formula & space group & system & theory & result \\
\hline
Ba2Zr2Al7Te & P-3m1 & - & r²SCAN & crystallographic density D$_{x}$ 4.03 g/cm^3; energy above the convex hull of competing phases 83 meV atom⁻¹; cohesive energy 4.24 eV atom⁻¹; N(E$_{F}$) 0.29 per eV per atom \\
Y$_{4}$As$_{2}$Se$_{3}$ & P-3m1, no. 164 & - & r2SCAN+rVV10 & volume per atom 26.8 Å³ per atom \\
InSbO$_{4}$ (indium antimonate) & P4/m, no. 83 & - & a learned potential, on slabs that it relaxed and DFT didn't & weighted surface energy ⟨γ⟩ from the Wulff construction (slabs optimised with an ML potential, not with DFT) 0.75 J/m^2; Wulff area fraction of the main facet family from slabs relaxed with a machine-learning potential but not with DFT 66 %; flatness of the equilibrium crystal shape from slabs relaxed with a machine-learning potential rather than DFT 1; Wulff shape elongation (MLIP-relaxed slabs, no DFT relaxation) 1.82; sphericity Ψ of the Wulff construction from slabs optimized with a machine-learned interatomic potential and not with DFT 0.84 \\
Pb$_{2}$Ti$_{3}$O$_{8}$ & R-3m, no. 166 & - & r²SCAN & theoretical E$_{gap}$ 2.26 eV \\
La$_{16}$CuNi$_{7}$O$_{32}$ & P-1, no. 2 & element: O, u: Ni 0 & r2SCAN+U with 0 eV on Ni & energy to create one oxygen vacancy on a crystal facet 3.36 eV \\
La$_{6}$W$_{7}$O$_{30}$ & R-3, no. 148 & - & r2SCAN+U & G-modulus 57 GPa; tensile modulus 147 GPa \\
lanthanum dititanate pyrochlore & - & ion: O, by: vacancy, directions: 3 & a learned potential (on structures that it relaxed and DFT didn't) & MLIP migration energy for three-dimensional vacancy-mediated O diffusion 0.44 eV \\
CdIn$_{4}$As$_{4}$Te(001) slab & C2/m, no. 12 & - & r2SCAN+rVV10 & WF 6.20 eV \\
Hf5Ga2B8 & P-6m2 & - & r²SCAN & crystallographic density D$_{x}$ 10.45 g/cm^3; energy above the convex hull of competing phases 61 meV atom⁻¹; cohesive energy 6.70 eV atom⁻¹; N(E$_{F}$) 0.24 per eV per atom \\
Ba2ScRuAsO3 & P4/nmm & (001) surface & r2SCAN+rVV10 & surface energy 0.73 J/m^2 \\
LaI$_{2}$F(100) slab & I4/m, no. 87 & - & r2SCAN+rVV10 & surface energy 0.09 J/m^2 \\
GaAlS3 & Cmc21 & - & HSE06 & theoretical E$_{gap}$ 3.50 eV \\